VFe4Co [P4/mmm] was studied in derived from the RPA on the volume (on r2SCAN's orbitals), where its RPA mass density equals 7.70 g/cm3.
Within derived from the RPA on the volume (on r2SCAN's orbitals), SrTh<sub>2</sub>H<sub>6</sub> [#164] is found to have a RPA mass density of 7.29 g/cm3.
Within derived from the RPA on the volume (on r2SCAN's orbitals), KLi<sub>2</sub>(OH)<sub>3</sub> [#11] is found to have a RPA mass density of 2.02 g/cm3.
Within derived from the RPA on the volume (on r2SCAN's orbitals), Th<sub>6</sub>Ir<sub>2</sub>O<sub>8</sub>H<sub>9</sub> [#83] is found to have a RPA mass density of 10.94 g/cm3.
Within derived from the RPA on the volume (on r2SCAN's orbitals), CaCo2AlSi2 [Cmcm] is found to have a RPA mass density of 4.40 g/cm3.
Within derived from the RPA on the volume (on r2SCAN's orbitals), Co<sub>5</sub>Ni<sub>2</sub> [#12] is found to have a RPA mass density of 8.87 g/cm3.
Re<sub>2</sub>Ru<sub>3</sub>Ir<sub>7</sub> [#38] was studied in derived from the RPA on the volume (on r2SCAN's orbitals), where its RPA mass density equals 19.79 g/cm3.
Within derived from the RPA on the volume (on r2SCAN's orbitals), BiInO3 [Pna21] is found to have a RPA mass density of 8.80 g/cm3.